First-principles data

triclinic AlVO4 (space group No. 2), (01-1) face, O-terminated, with 2 O beneath, from the bulk band edges by HSE06 hybrid DFT → E_vac − E_VBM 8.52 eV